First-principles data

AlI3 adsorbed on Mo(111) | rev-vdW-DF2 | ΔZPE of adsorption: 0.01 eV | net adsorbate charge (Bader partitioning of the electron density): -0.46 e | ΔΦ (after minus before adsorption) at one adsorbate per 1.2 nm²: 0.28 eV | maximum harmonic vibrational wavenumber of the adsorbate: 255 1/cm
MoOI$_{4}$ adsorbed on Si-terminated t-MoSi$_{2}$(112) | rev-vdW-DF2 (remark: the surface itself rearranges; some starts fell apart, so it may be short-lived) | ΔZPE of adsorption: 0.01 eV | net adsorbate charge (Bader partitioning of the electron density): -1.48 e | ΔΦ (after minus before adsorption) at one adsorbate per 1.24 nm²: 0.68 eV | maximum harmonic vibrational wavenumber of the adsorbate: 576 1/cm
SiCl$_{2}$(CH$_{3}$)$_{2}$_ads on iridium (111) | rev-vdW-DF2 | ΔZPE of adsorption: 0 eV | net adsorbate charge (Bader partitioning of the electron density): 0.08 e | ΔΦ (after minus before adsorption) at one adsorbate per 1.03 nm²: -0.63 eV | maximum harmonic vibrational wavenumber of the adsorbate: 3033 1/cm
Hacac on Ru(10$\bar{1}$5), Hacac: acetylacetone (enol) | rev-vdW-DF2 | ΔZPE of adsorption: 0 eV | net adsorbate charge (Bader partitioning of the electron density): -0.46 e | ΔΦ (after minus before adsorption) at one adsorbate per 1.35 nm²: -0.47 eV | maximum harmonic vibrational wavenumber of the adsorbate: 3485 1/cm